First-principles data

[DD-PBE0 on HSE06 geometries] zinc-blende GaAs (space group F-43m), As on Ga's site next to Ga on As's site, charge +1, spin 1/2, about Cs symmetry, nucleus: Ga with 1 Ga at 2.39 Å and 3 As at 2.45 to 2.47 Å, 2.39 Å from the atom with the most spin (remark: probably depends on the cell's size; sensitive to the k-mesh): spin-up minus spin-down electron count in the atom's Voronoi cell = 0.002 electrons